We ran GGA-PBEsol on 2H-Si0.5Ge0.5 and found that its hole effective mass (harmonic mean over directions) is 0.170 mₑ.

We ran revPBE+D3 on Ga6PAs5 [P3m1, No. 156] (lattice fixed to that of Al6PAs5) and found that its hole effective mass (harmonic mean over directions) is 0.108 mₑ.

When matlockite-type SrFCl [P4/nmm] (+2.4% biaxial strain in the (001) plane) is calculated with r²SCAN (remark: doubtful), the hole effective mass (harmonic mean over directions) is 1.624 mₑ.

When KYSn2O6 [Amm2] is calculated with GGA-PBEsol, the hole effective mass (harmonic mean over directions) is 1.600 mₑ.

When Sr2HfPbO6 [Fm-3m, No. 225] is calculated with r²SCAN (remark: doubtful), the hole effective mass (harmonic mean over directions) is 1.260 mₑ.

When ZrTi2GeO8 [P2, No. 3] (under uniaxial strain of +3% in the [010] direction) is calculated with LDA (remark: doubtful), the hole effective mass (harmonic mean over directions) is 3.126 mₑ.

We ran GGA-PBE on YSc2In3N6 [C2/m, No. 12] (biaxially strained by +1% in the (010) plane) (remark: doubtful) and found that its hole effective mass (harmonic mean over directions) is 0.566 mₑ.

We ran GGA-PBEsol on Na2PdC2 [P-3m1] (+1% biaxial strain in the (0001) plane) (remark: doubtful) and found that its hole effective mass (harmonic mean over directions) is 0.736 mₑ.